Computed values

Formula; Symmetry; System; Theory; Remark; Result
orthorhombic Ge1 O4 Zr1; #65; +1.5% biaxial strain in the (001) plane; rigid-ion Morse (force field); -; "energy difference ΔE with respect to the unstrained lattice 7.837 meV per atom; avg. in-plane stress (+ = tension) 7.413 GPa"
galena (PbS); #225; +1% uniaxial strain along [110], other dimensions held; DFT-LDA; -; "energy difference ΔE with respect to the unstrained lattice 0.709 meV per atom; uniaxial tensile stress (negative in compression) 1.066 GPa"
rhombohedral As2 In7 P2 Sb3; #160; -2.4% uniaxial strain along [0001]; DFT (PBEsol); -; "energy difference ΔE with respect to the unstrained lattice 4.346 meV per atom; uniaxial tensile stress (negative in compression) -1.915 GPa"
BaSb2Al2O7; R32; -1.2% uniaxial strain along [11-20]; r2SCAN meta-GGA; -; "energy difference ΔE with respect to the unstrained lattice 0.710 meV per atom; uniaxial tensile stress (negative in compression) -1.089 GPa"
rhombohedral Au1 H2 Li1; #166; -2% uniaxial strain along [11-20]; vdW-DF2; -; "energy difference ΔE with respect to the unstrained lattice 0.660 meV per atom; uniaxial tensile stress (negative in compression) -0.727 GPa"
NiPtAg2O4; P2/m; +3% uniaxial strain along [010], other dimensions held; r2SCAN meta-GGA; -; "energy difference ΔE with respect to the unstrained lattice 9.265 meV per atom; uniaxial tensile stress (negative in compression) 7.530 GPa"
W2Mo2S7Se; P3m1; +1.5% biaxial strain in the (0001) plane, other dimensions held; GFN1-xTB (tight binding); doubtful: it relaxed to a cell whose proportions differ from the given one's by over 8%; "energy difference ΔE with respect to the unstrained lattice 5.120 meV per atom; avg. in-plane stress (+ = tension) 3.020 GPa"
wurtzite InAs; #186; +1.6% uniaxial strain along [0001]; DFT-LDA; -; "energy difference ΔE with respect to the unstrained lattice 2.172 meV per atom; uniaxial tensile stress (negative in compression) 1.635 GPa"
zircon-type HfSiO4; -; +2% biaxial strain in the (100) plane; DFT (PBEsol); -; "energy difference ΔE with respect to the unstrained lattice 13.95 meV per atom; avg. in-plane stress (+ = tension) 9.965 GPa"
Si-III; -; +3% uniaxial strain along [001], other dimensions held; modified Tersoff (force field); -; "energy difference ΔE with respect to the unstrained lattice 5.830 meV per atom; uniaxial tensile stress (negative in compression) 3.405 GPa"
hexagonal ZnS; -; -2.4% uniaxial strain along [11-20], other dimensions held; Stillinger-Weber (force field); -; "energy difference ΔE with respect to the unstrained lattice 4.971 meV per atom; uniaxial tensile stress (negative in compression) -3.714 GPa"
cubic ordered NiSn1.25Ge0.75; #215; +1.6% uniaxial strain along [001]; DFT-LDA; -; "energy difference ΔE with respect to the unstrained lattice 1.773 meV per atom; uniaxial tensile stress (negative in compression) 2.088 GPa"